Compound	Space group	Case	Functional	²⁷Al CQ [MHz]	Voronoi spin population of the atom [electrons]
wurtzite AlN	P63mc	Hf on Al's site next to Li on Al's site, charge +1, spin 1, about Cs symmetry, nucleus: Al with 4 N at 1.87 to 1.91 Å, 1.91 Å from the atom with the most spin, mean of 2 alike	r²SCAN on HSE06 geometries	5.93	-0.001